Simulation summary

Calculations on gaseous Ir(Me-amd)(CO)2 (name: dicarbonyl(N,N'-dimethylacetamidinato)iridium) with ωB97X-D3(BJ) yield an Ir–N distance (center to ligand) of 2.086 angstrom, an Ir–C distance (center to ligand) of 1.855 angstrom, a θ_C-Ir-C of 91 deg, a smallest carbon–iridium–nitrogen angle of 103 deg, a maximum C-Ir-N angle of 166 deg and a θ_N-Ir-N of 63 deg. With ωB97X-D3(BJ), we obtain for the gas-phase protolysis IrH(CO)4 + N2H4 → Ir(NH2NH)(CO)4 + H2 (remark: a species has a lower, rearranged form) a length of the newly formed Ir–N bond in the first product of 2.08 angstrom, a first-product Mayer bond order for the newly created Ir–N bond of 0.75 and a Hirshfeld charge q(Ir) in the first product of 0.07 e.